Calculated properties

| compound | case | method | remark | result |
|---|---|---|---|---|
| pair of neutral Be and Zn atoms in vacuum | lowest state found, E(AB) − E(A) − E(B) | scalar-relativistic PBE0 | not checked against measurements | interaction energy (0.8 Å apart) 55.64 eV; interaction energy (0.9 Å apart) 36.05 eV; interaction energy (1 Å apart) 24.49 eV; interaction energy (1.1 Å apart) 17.22 eV; interaction energy (1.2 Å apart) 12.26 eV; interaction energy (1.3 Å apart) 8.740 eV |
| pair of neutral Nb and Os atoms in vacuum | lowest state found, E(AB) − E(A) − E(B) | scalar-relativistic r2SCAN | not checked against measurements | interaction energy (0.35 Å apart) 10444.2 eV; interaction energy (0.4 Å apart) 7168.2 eV; interaction energy (0.45 Å apart) 5013.2 eV; interaction energy (0.5 Å apart) 3536.3 eV; interaction energy (0.6 Å apart) 1883.6 eV; interaction energy (0.7 Å apart) 1079.8 eV |
| pair of neutral Cd and Sb atoms in vacuum | lowest state found, E(AB) − E(A) − E(B) | scalar-relativistic Hartree-Fock | not checked against measurements | interaction energy (0.8 Å apart) 699.5 eV; interaction energy (0.9 Å apart) 446.6 eV; interaction energy (1 Å apart) 290.5 eV; interaction energy (1.1 Å apart) 187.5 eV; interaction energy (1.2 Å apart) 121.0 eV; interaction energy (1.3 Å apart) 79.13 eV |
| pair of neutral Zr and Mo atoms in vacuum | lowest state found, E(AB) − E(A) − E(B) | scalar-relativistic Hartree-Fock | not checked against measurements | interaction energy (0.7 Å apart) 831.4 eV; interaction energy (0.8 Å apart) 512.6 eV; interaction energy (0.9 Å apart) 313.7 eV; interaction energy (1 Å apart) 191.3 eV; interaction energy (1.1 Å apart) 117.7 eV; interaction energy (1.2 Å apart) 73.09 eV |
| an isolated pair of neutral Mg and Se atoms | lowest electronic state found, relative to the separate atoms | scalar-relativistic MP2 | not checked against measurements | interaction energy (1.8 Å apart) 0.404 eV; interaction energy (2 Å apart) -1.464 eV; interaction energy (2.2 Å apart) -1.998 eV |
| pair of neutral Si and I atoms in vacuum | lowest state found, E(AB) − E(A) − E(B) | scalar-relativistic MP2 | not checked against measurements | interaction energy (1 Å apart) 133.7 eV; interaction energy (1.1 Å apart) 91.60 eV; interaction energy (1.2 Å apart) 63.37 eV; interaction energy (1.3 Å apart) 43.43 eV; interaction energy (1.4 Å apart) 29.02 eV; interaction energy (1.5 Å apart) 18.65 eV |
| an isolated pair of neutral Ni and Rh atoms | lowest electronic state found, relative to the separate atoms | scalar-relativistic PBE0 | not checked against measurements | interaction energy (0.3 Å apart) 8024.7 eV; interaction energy (0.35 Å apart) 5390.2 eV; interaction energy (0.4 Å apart) 3733.1 eV; interaction energy (0.45 Å apart) 2669.3 eV; interaction energy (0.5 Å apart) 1960.6 eV; interaction energy (0.6 Å apart) 1029.9 eV |
| pair of neutral Be and Cd atoms in vacuum | lowest state found, E(AB) − E(A) − E(B) | scalar-relativistic Hartree-Fock | not checked against measurements | interaction energy (2.6 Å apart) 0.263 eV |
| pair of neutral Te and I atoms in vacuum | lowest state found, E(AB) − E(A) − E(B) | scalar-relativistic r2SCAN | not checked against measurements | interaction energy (0.8 Å apart) 790.9 eV; interaction energy (0.9 Å apart) 505.6 eV; interaction energy (1 Å apart) 325.4 eV; interaction energy (1.1 Å apart) 213.8 eV; interaction energy (1.2 Å apart) 143.9 eV; interaction energy (1.3 Å apart) 98.60 eV |
| pair of neutral Mo and Pb atoms in vacuum | lowest state found, E(AB) − E(A) − E(B) | scalar-relativistic r2SCAN | not checked against measurements | interaction energy (0.4 Å apart) 7852.0 eV; interaction energy (0.45 Å apart) 5486.4 eV; interaction energy (0.5 Å apart) 3935.8 eV; interaction energy (0.6 Å apart) 2177.6 eV; interaction energy (0.7 Å apart) 1272.1 eV; interaction energy (0.8 Å apart) 757.0 eV |
| pair of neutral Ni and Bi atoms in vacuum | lowest state found, E(AB) − E(A) − E(B) | scalar-relativistic MP2 | not checked against measurements | interaction energy (0.8 Å apart) 504.5 eV; interaction energy (0.9 Å apart) 311.9 eV |
| pair of neutral V and I atoms in vacuum | lowest state found, E(AB) − E(A) − E(B) | scalar-relativistic ωB97M-V | not checked against measurements | interaction energy (2.2 Å apart) -2.132 eV |
| pair of neutral Ti and Hg atoms in vacuum | lowest state found, E(AB) − E(A) − E(B) | scalar-relativistic r2SCAN | not checked against measurements | interaction energy (0.3 Å apart) 9868.0 eV; interaction energy (0.35 Å apart) 6607.5 eV; interaction energy (0.4 Å apart) 4528.3 eV; interaction energy (0.45 Å apart) 3191.8 eV; interaction energy (0.5 Å apart) 2316.9 eV; interaction energy (0.6 Å apart) 1294.7 eV |
| pair of neutral H and S atoms in vacuum | lowest state found, E(AB) − E(A) − E(B) | scalar-relativistic Hartree-Fock | not checked against measurements | interaction energy (0.25 Å apart) 270.9 eV; interaction energy (0.3 Å apart) 192.8 eV; interaction energy (0.35 Å apart) 142.8 eV; interaction energy (0.4 Å apart) 107.8 eV; interaction energy (0.45 Å apart) 81.81 eV; interaction energy (0.5 Å apart) 61.97 eV |
| pair of neutral H and Ta atoms in vacuum | lowest state found, E(AB) − E(A) − E(B) | scalar-relativistic CCSD(T) | not checked against measurements | interaction energy (0.3 Å apart) 491.1 eV; interaction energy (0.35 Å apart) 336.1 eV; interaction energy (0.4 Å apart) 238.4 eV |
| pair of neutral He and Sr atoms in vacuum | lowest state found, E(AB) − E(A) − E(B) | scalar-relativistic CCSD(T) | not checked against measurements | interaction energy (3.5 Å apart) 0.078 eV; interaction energy (3.75 Å apart) 0.048 eV |